DFT results

Within DFT-PBE, ordered Sc0.5Ga0.5N (P3m1) (+5.4% shear strain between [11-20] and [0001]) is found to have a hole mass (harmonic mean over directions) of 0.991 m_e.